DFT results

Within r²SCAN, TaNS (C2/m, No. 12) is found to have an average volume per atom of 20 Å^3/atom.
Within HSE06, Ti2ZnSn (I-4m2, No. 119) is found to have a lowest optical-branch frequency at the BZ center (negative for an imaginary mode) of 120.1 cm⁻¹.
Within PET-OMat-S (machine-learned potential), Co4Ti3Ni (Im-3m, No. 229) is found to have an average volume per atom of 12 Å^3/atom.
Within PBEsol, CaZrV2O8 (I-4m2, No. 119) (remark: without LO-TO splitting) is found to have a highest-frequency Γ mode without LO–TO splitting of 905 cm⁻¹.
Within PBEsol+DMFT, MoGaOCl4 (C2, No. 5) is found to have a largest persistent d-electron local moment in the paramagnet of 0.872 μ_B and a highest instantaneous on-site magnetic moment of the d electrons of 1.705 μ_B.
Si7C (Pmm2) was studied in GFN1-xTB (tight binding), where its average volume per atom equals 19 Å^3/atom.
Within r²SCAN, rocksalt CdS (Fm-3m, No. 225) (-0.5% uniaxial strain along [110]) is found to have a theoretical energy gap of 0.7 eV. In the lab, unstrained CdS (hexagonal, P63mc) shows a band gap of 2.42 eV.
Ba2NbSnO6 (Fm-3m, No. 225) was studied in HSE06, where its theoretical energy gap equals 0.0 eV.
Within r²SCAN, MgSc2GeO6 (P-3m1, No. 164) (+1.6% biaxial strain in the (0001) plane) is found to have a lowest optical-branch frequency at the BZ center (negative for an imaginary mode) of 65.79 cm⁻¹.
Within LDA, NbPt2 (Immm, No. 71) (remark: doubtful: it includes the strain energy of another functional's geometry) is found to have a heat of formation of -0.7 eV/atom.
ScAgCr2O8 (I-4m2, No. 119) was studied in PBEsol (remark: doubtful), where its total (electronic + ionic) dielectric constant equals 19.
Within PBEsol+D3(BJ)-ATM, Ba2SrCaTe4 (Cmmm) (remark: doubtful) is found to have an electron band mass of 0.33 m_e.
Within TASK, MnFe2Ni3 (P2/m, No. 10) is found to have an electronic density of states near the Fermi level (within about 0.2 eV) of 0.585 states/eV per atom, a degree of spin polarisation around EF of -55.96 % and a largest local spin magnetic moment μ_spin of 3.668 μ_B.
Ni3Cu (P4/mmm) was studied in r²SCAN, where its unit-cell edge length a equals 2.474 Å, its unit-cell parameter c equals 7.000 Å, its theoretical density equals 9.285 g/cc and its avg. NN distance rNN equals 2.449 Å.
LaZr2Ni (P4/mmm, No. 123) was studied in HISS+SOC, where its theoretical energy gap equals 0.0 eV.
Within DSH, MgCdZn2O4 (R3m, No. 160) is found to have a theoretical direct band gap of 2.896 eV.